First-principles data

Formula & Symmetry & System & Theory & Remark & Result \\
\hline
Co8 V1 & I4/mmm & point defect H$_{\mathrm{i}}^{×}$, 27-atom supercell & DFT-LDA & doubtful & mean density of states in a window of roughly ±0.4 eV centred on E$_{F}$ 1.323 states/eV per atom; degree of spin polarisation around E$_{F}$ -41.24 %; total spin magnetic moment of the cell 27.18 μ_B; maximum site-projected spin moment 1.293 μ_B \\
KNa2P & Fm-3m & (110) surface, 12.7 Å film & LAK & - & EA 2.40 eV \\
Hf1 Mg2 O4 & C2/m & - & r²SCAN & - & E$_{f}$ -3.24 eV/atom \\
Al2 C2 Ta3 Zr1 & P3m1 & (11$\bar{2}$0) face, 7.8 Å thick film & r²SCAN & - & mean density of states in a window of roughly ±0.2 eV centred on E$_{F}$ 0.494 states/eV per atom \\